Simulation summary

* underdense amorphous InGaZnO$_{4}$ of density 5.24 g/cm³, In atom (with a share of the trapped electrons; neighbours O at 2.20 and 2.57 Å; nearest metal In at 3.46 Å; 2.91 Å from the defect) at interstitial H (charge -1; as a hydroxyl; nearest metals Zn at 2.4 Å, Zn at 2.4 Å, Ga at 2.6 Å, In at 2.9 Å and In at 3.5 Å): r²SCAN (remark: not checked against measurements; a learned potential made the glass; it may ionize in a larger cell; metals trap two of the electrons, and in HSE06 such forms are almost never as stable as charge +1; without the cell's charged background, about 0.2 eV higher per unit of positive charge; with the core hole its sign may differ) initial-state chemical shift of the In 1s binding energy from its mean in the defect-free film -0.16 eV, initial-state chemical shift of the In 1s XPS binding energy from the same atom's defect-free value -0.29 eV
* amorphous InZnO_x (In/Zn = 1/2), In atom (bonded to 6 O; to 5 O without the defect; 2.77 Å from the defect) at interstitial H (charge -1; as a hydroxyl; nearest metals In at 2.6 Å, Zn at 2.7 Å, In at 2.8 Å, Zn at 2.8 Å and Zn at 2.9 Å): r²SCAN (remark: not checked against measurements; a learned potential made the glass; metals trap two of the electrons, and in HSE06 such forms are almost never as stable as charge +1; includes a lasting rearrangement of the glass; without the cell's charged background, about 0.2 eV higher per unit of positive charge; with the core hole its sign may differ) initial-state chemical shift of the In 1s binding energy from its mean in the defect-free film 0.30 eV, initial-state chemical shift of the In 1s XPS binding energy from the same atom's defect-free value 0.16 eV
* amorphous In2O3, In atom (bonded to 5 O; 2.84 Å from the defect) at interstitial H (charge -1; as a hydroxyl; nearest metals In at 2.6 Å, In at 2.7 Å, In at 2.7 Å, In at 2.8 Å and In at 2.9 Å): r²SCAN (remark: not checked against measurements; a learned potential made the glass; it may ionize in a larger cell; metals trap two of the electrons, and in HSE06 such forms are almost never as stable as charge +1; without the cell's charged background, about 0.2 eV higher per unit of positive charge; with the core hole its sign may differ) initial-state chemical shift of the In 1s binding energy from its mean in the defect-free film 0.37 eV, initial-state chemical shift of the In 1s XPS binding energy from the same atom's defect-free value 0.06 eV
* amorphous oxide with a metal composition of In:Ga:Zn = 10:1:1, In atom (bonded to 6 O; 3.52 Å from the defect) at an O vacancy (charge 0; the missing O was bonded to 3 In; nearest metals In at 1.9 Å, In at 2.0 Å, In at 2.3 Å, In at 3.5 Å and In at 3.8 Å): r²SCAN (remark: not checked against measurements; a learned potential made the glass; it may ionize in a larger cell; with the core hole its sign may differ) initial-state chemical shift of the In 1s binding energy from its mean in the defect-free film -0.52 eV, initial-state chemical shift of the In 1s XPS binding energy from the same atom's defect-free value 0.05 eV
* amorphous In-Ga-Zn oxide (In:Ga:Zn = 3:1:2), In atom (bonded to 5 O; to 4 O without the defect; 2.48 Å from the defect) at interstitial H (charge -1; as a hydroxyl; nearest metals In at 2.4 Å, In at 2.5 Å, Ga at 2.6 Å, Zn at 2.7 Å and Zn at 2.8 Å): r²SCAN (remark: not checked against measurements; a learned potential made the glass; metals trap two of the electrons, and in HSE06 such forms are almost never as stable as charge +1; without the cell's charged background, about 0.2 eV higher per unit of positive charge; with the core hole its sign may differ) initial-state chemical shift of the In 1s binding energy from its mean in the defect-free film -0.05 eV, initial-state chemical shift of the In 1s XPS binding energy from the same atom's defect-free value -0.39 eV
* amorphous oxide with a metal composition of In:Ga:Zn = 1:1:2, In atom (bonded to 6 O; 2.61 Å from the defect) at interstitial H (charge +1; as a hydroxyl; nearest metals Zn at 2.6 Å, In at 2.6 Å, In at 2.8 Å, Zn at 2.8 Å and Ga at 3.0 Å): r²SCAN (remark: not checked against measurements; a learned potential made the glass; without the cell's charged background, about 0.2 eV higher per unit of positive charge; with the core hole its sign may differ) initial-state chemical shift of the In 1s binding energy from its mean in the defect-free film 0.29 eV, initial-state chemical shift of the In 1s XPS binding energy from the same atom's defect-free value -0.03 eV
* amorphous InGaO_x (In/Ga = 1/1), In atom (bonded to 5 O and 1 H; to 6 O without the defect; 2.37 Å from the defect) at an O vacancy holding one H (charge +1; as H on metal; the missing O was bonded to 4 In; nearest metals In at 2.2 Å, In at 2.3 Å, In at 2.4 Å, In at 2.5 Å and In at 3.7 Å): r²SCAN (remark: not checked against measurements; a learned potential made the glass; without the cell's charged background, about 0.2 eV higher per unit of positive charge; with the core hole its sign may differ) initial-state chemical shift of the In 1s binding energy from its mean in the defect-free film -0.18 eV, initial-state chemical shift of the In 1s XPS binding energy from the same atom's defect-free value 0.01 eV
* amorphous oxide with a metal composition of In:Ga:Zn = 2:1:1, In atom (bonded to 5 O; to 6 O without the defect; 2.55 Å from the defect) at an O vacancy (charge 0; the missing O was bonded to 3 In and 1 Zn; nearest metals Zn at 1.7 Å, In at 2.1 Å, In at 2.1 Å, In at 2.6 Å and In at 3.5 Å): r²SCAN (remark: not checked against measurements; a learned potential made the glass; with the core hole its sign may differ) initial-state chemical shift of the In 1s binding energy from its mean in the defect-free film 0.05 eV, initial-state chemical shift of the In 1s XPS binding energy from the same atom's defect-free value 0.15 eV
* amorphous oxide with a metal composition of In:Ga:Zn = 4:2:3, In atom (bonded to 6 O; to 7 O without the defect; 3.45 Å from the defect) at an O vacancy (charge 0; the missing O was bonded to 2 In and 2 Zn; nearest metals In at 2.1 Å, Zn at 2.1 Å, Zn at 2.6 Å, In at 3.2 Å and In at 3.5 Å): r²SCAN (remark: not checked against measurements; a learned potential made the glass; it may ionize in a larger cell; includes a lasting rearrangement of the glass; with the core hole its sign may differ) initial-state chemical shift of the In 1s binding energy from its mean in the defect-free film 0.56 eV, initial-state chemical shift of the In 1s XPS binding energy from the same atom's defect-free value -0.14 eV
* amorphous oxide with a metal composition of In:Ga:Zn = 4:1:1, In atom (bonded to 6 O; 3.82 Å from the defect) at interstitial H (charge -1; as H on metal; nearest metals In at 1.8 Å, In at 2.1 Å, Zn at 2.2 Å, Zn at 2.8 Å and Ga at 3.0 Å): r²SCAN (remark: not checked against measurements; a learned potential made the glass; the structure isn't a minimum in HSE06; usually not the lowest form at this charge; without the cell's charged background, about 0.2 eV higher per unit of positive charge; with the core hole its sign may differ) initial-state chemical shift of the In 1s binding energy from its mean in the defect-free film 0.31 eV, initial-state chemical shift of the In 1s XPS binding energy from the same atom's defect-free value 0.01 eV
* amorphous oxide with a metal composition of In:Ga:Zn = 3:1:1, In atom (bonded to 5 O; 3.57 Å from the defect) at interstitial H (charge -1; as a hydroxyl; nearest metals In at 2.4 Å, In at 2.5 Å, In at 2.9 Å, Ga at 2.9 Å and Ga at 3.3 Å): r²SCAN (remark: not checked against measurements; a learned potential made the glass; metals trap two of the electrons, and in HSE06 such forms are almost never as stable as charge +1; without the cell's charged background, about 0.2 eV higher per unit of positive charge; with the core hole its sign may differ) initial-state chemical shift of the In 1s binding energy from its mean in the defect-free film -0.10 eV, initial-state chemical shift of the In 1s XPS binding energy from the same atom's defect-free value -0.07 eV
* amorphous oxide with a metal composition of In:Ga:Zn = 5:1:3, In atom (neighbours O at 2.03, 2.12, 2.25, 2.26 and 2.59 Å; H at 1.96 Å; nearest metal Ga at 2.95 Å; 1.96 Å from the defect) at an O vacancy holding two H (charge +2; as one H on metal and a hydroxyl; the missing O was bonded to 2 In and 1 Zn; nearest metals In at 2.0 Å, In at 2.1 Å, Zn at 2.3 Å, In at 3.2 Å and Zn at 3.3 Å): r²SCAN (remark: not checked against measurements; a learned potential made the glass; without the cell's charged background, about 0.2 eV higher per unit of positive charge; with the core hole its sign may differ) initial-state chemical shift of the In 1s binding energy from its mean in the defect-free film 0.93 eV, initial-state chemical shift of the In 1s XPS binding energy from the same atom's defect-free value 0.42 eV
* amorphous In-Zn oxide (In:Zn = 1:1), In atom (bonded to 5 O; to 4 O without the defect; 1.88 Å from the defect) at an O vacancy (charge +2; the missing O was bonded to 3 In; nearest metals In at 1.9 Å, In at 2.1 Å, In at 2.6 Å, Zn at 2.9 Å and Zn at 3.3 Å): r²SCAN (remark: not checked against measurements; a learned potential made the glass; without the cell's charged background, about 0.2 eV higher per unit of positive charge; with the core hole its sign may differ) initial-state chemical shift of the In 1s binding energy from its mean in the defect-free film 0.14 eV, initial-state chemical shift of the In 1s XPS binding energy from the same atom's defect-free value -0.10 eV
* amorphous In-Ga-Zn oxide (In:Ga:Zn = 1:2:1), In atom (with a share of the trapped electrons; neighbours O at 2.10, 2.17, 2.38 and 2.42 Å; nearest metal In at 2.81 Å; 3.99 Å from the defect) at interstitial H (charge -1; as a hydroxyl; nearest metals Zn at 2.3 Å, Zn at 2.4 Å, Ga at 2.5 Å, In at 2.7 Å and In at 3.0 Å): r²SCAN (remark: not checked against measurements; a learned potential made the glass; metals trap two of the electrons, and in HSE06 such forms are almost never as stable as charge +1; without the cell's charged background, about 0.2 eV higher per unit of positive charge; with the core hole its sign may differ) initial-state chemical shift of the In 1s binding energy from its mean in the defect-free film 0.12 eV, initial-state chemical shift of the In 1s XPS binding energy from the same atom's defect-free value -0.17 eV
* amorphous InGaO_x (In/Ga = 2/1), In atom (bonded to 6 O; 3.58 Å from the defect) at interstitial H (charge +1; as a hydroxyl; nearest metals In at 2.6 Å, In at 2.6 Å, In at 2.9 Å, In at 3.2 Å and Ga at 3.4 Å): r²SCAN (remark: not checked against measurements; a learned potential made the glass; without the cell's charged background, about 0.2 eV higher per unit of positive charge; with the core hole its sign may differ) initial-state chemical shift of the In 1s binding energy from its mean in the defect-free film -0.19 eV, initial-state chemical shift of the In 1s XPS binding energy from the same atom's defect-free value 0.07 eV
* amorphous InZnO_x (In/Zn = 5/1), In atom (bonded to 5 O; 3.69 Å from the defect) at an O vacancy (charge +2; the missing O was bonded to 1 In and 2 Zn; nearest metals In at 2.4 Å, Zn at 2.4 Å, Zn at 2.7 Å, In at 3.6 Å and In at 3.7 Å): r²SCAN (remark: not checked against measurements; a learned potential made the glass; without the cell's charged background, about 0.2 eV higher per unit of positive charge; with the core hole its sign may differ) initial-state chemical shift of the In 1s binding energy from its mean in the defect-free film -0.15 eV, initial-state chemical shift of the In 1s XPS binding energy from the same atom's defect-free value 0.06 eV
* amorphous oxide with a metal composition of In:Ga:Zn = 1:3:2, In atom (bonded to 4 O; 3.08 Å from the defect) at interstitial H (charge +1; as a hydroxyl; nearest metals Zn at 2.4 Å, Ga at 2.4 Å, In at 2.7 Å, Zn at 3.1 Å and In at 3.1 Å): r²SCAN (remark: not checked against measurements; a learned potential made the glass; without the cell's charged background, about 0.2 eV higher per unit of positive charge; with the core hole its sign may differ) initial-state chemical shift of the In 1s binding energy from its mean in the defect-free film 0.40 eV, initial-state chemical shift of the In 1s XPS binding energy from the same atom's defect-free value 0.34 eV